Mg3B4F2 (P-3m1, no. 164)
functional: vdW-DF3-opt2
E_f: -1.2 eV atom⁻¹